Computed values

Within PBE, neutral antisite cesium on the barium sublattice (Cs_Ba) in CsBaSb4 [Pm, #6] (36 atoms per supercell) is found to have a mean outward displacement of first-shell atoms from the defect site of 0.117 angstrom and a maximum displacement of a host atom from its unrelaxed position of 0.288 angstrom.